First-principles data

* gas-phase reaction LaCp2(NiPr2) → LaCp2 + NiPr2: ωB97M-V//PBE0-D3(BJ) (remark: not checked against measurements) bond dissociation enthalpy at 298 K 363.0 kJ/mol, G(products) − G(reactants) at 298 K and 1 bar 306 kJ/mol, G(products) − G(reactants) at 500 K and 1 bar 265 kJ/mol, G(products) − G(reactants) at 700 K and 1 bar 224 kJ/mol